DFT results

HSE06 predicts that V_O with added H near the a-SiO2/a-InGaZnO4 interface (model 2) (1.3 Å from interface 2 on the amorphous InGaZnO4 side) (remark: one site in one model; a lower structure may be missing; the passivant doesn't stay bonded at the defect; its depth differs with its charge; not checked against measurements) has a binding energy (positive if bound) relative to a free H atom (Fermi level at the VBM of amorphous InGaZnO4) of 6.05 eV, a binding energy (positive if bound) relative to a free H atom (Fermi level at mid-gap of amorphous InGaZnO4) of 4.74 eV and a binding energy (positive if bound) relative to a free H atom (Fermi level at the CBM of amorphous InGaZnO4) of 3.43 eV.